RuNiSi (P3m1), Co substituting for Ni (next to 3 Ni, 6 Ru and 5 Si), 1 in 12; r2SCAN; density of states within about 0.4 eV of the Fermi level 0.573 states/eV per atom
ZrTi2N4 (Cmcm), Sb substituting for Ti, 12.5% Sb; r2SCAN+D3(BJ); density of states within about 0.4 eV of the Fermi level 0.073 states/eV per atom
Ca2SrZn9 (R-3m); r2SCAN; density of states within about 0.4 eV of the Fermi level 0.378 states/eV per atom
Ag8SbAsP (C2); MVS; density of states within about 0.4 eV of the Fermi level 0.211 states/eV per atom
Co4NiRh3Ru4 (Fmm2); PBEsol; density of states within about 0.4 eV of the Fermi level 1.329 states/eV per atom; spin polarisation near the Fermi level -14.03 %; largest spin moment on one atom 1.453 μB; energy of mixing from RuCoNi and RuCoRh in the Pmm2 structure 4.377 meV/atom
CoSe2Ti3Zr3 (P31m), neutral selenium vacancy, 27-atom supercell; HSE12; density of states within about 0.4 eV of the Fermi level 0.531 states/eV per atom
Au8Ba3Sn3 (C2/m); r2SCAN; density of states within about 0.4 eV of the Fermi level 0.396 states/eV per atom
Ag5Al6 (C2/m), cadmium-on-aluminum substitution (next to 2 Ag and 10 Al), substituted fraction x = 1/18; HISS+SOC; density of states within about 0.4 eV of the Fermi level 0.249 states/eV per atom
Bi2CaO8Ru (P2/m); HSE06; density of states within about 0.4 eV of the Fermi level 0.139 states/eV per atom
Co2CuO4 (Fd-3m), neutral oxygen vacancy, 28-atom supercell; r2SCAN+rVV10; density of states within about 0.4 eV of the Fermi level 0.582 states/eV per atom; spin polarisation near the Fermi level -38.23 %; net spin moment of the cell 1.989 μB; largest spin moment on one atom 0.419 μB
BZr2 (R-3m), sulfur-on-boron substitution, substituted fraction x = 1/8; r2SCAN; density of states within about 0.4 eV of the Fermi level 0.673 states/eV per atom
Al5Ru (I4/mcm), neutral aluminum vacancy (2-fold site), 24-atom supercell; LDA; density of states within about 0.4 eV of the Fermi level 0.491 states/eV per atom
Heusler NbCo2Al (Fm-3m), Ir substituting for Co, 1 in 16; PBEsol; density of states within about 0.4 eV of the Fermi level 0.567 states/eV per atom; spin polarisation near the Fermi level 0.91 %; net spin moment of the cell 15.69 μB; largest spin moment on one atom 1.085 μB
Ag3Sb (P6_3/mmc); LDA; density of states within about 0.4 eV of the Fermi level 0.288 states/eV per atom
InNi6Ta (P4/mmm), neutral nickel vacancy (next to 4 In and 8 Ni), 32-atom supercell; r2SCAN (remark: doubtful: the average over energy may be far from the value at the Fermi level itself, and can even change the other way); density of states within about 0.4 eV of the Fermi level 0.443 states/eV per atom
PtRu (P4/nmm); HSE06; density of states within about 0.4 eV of the Fermi level 0.645 states/eV per atom
AsO6PbPt (P312), neutral oxygen self-interstitial, 27-atom supercell; PBEsol; density of states within about 0.4 eV of the Fermi level 0.279 states/eV per atom
Hf3CrAl3Ge2 (P31m), neutral Al vacancy, 27-atom cell; r2SCAN+SOC; density of states within about 0.4 eV of the Fermi level 0.494 states/eV per atom; net spin moment of the cell 4.45 μB; largest spin moment on one atom 2.326 μB; largest orbital moment on one atom, in size 0.021 μB
AlSc2Zn3 (P6_3/mmc); LDA; density of states within about 0.4 eV of the Fermi level 0.812 states/eV per atom
N3Ti4 (I4/mmm); r2SCAN+rVV10; density of states within about 0.4 eV of the Fermi level 0.523 states/eV per atom
CInSc3 (R-3m); HSE06 (remark: doubtful: the average over energy may be far from the value at the Fermi level itself, and can even change the other way); density of states within about 0.4 eV of the Fermi level 0.116 states/eV per atom
Al4AuRu3 (Pmmm); r2SCAN; density of states within about 0.4 eV of the Fermi level 0.239 states/eV per atom
Ge2Ir (Fm-3m); r2SCAN+SOC; density of states within about 0.4 eV of the Fermi level 0.415 states/eV per atom
Co2Mg3Y2 (P2/m); optB88-vdW; density of states within about 0.4 eV of the Fermi level 0.865 states/eV per atom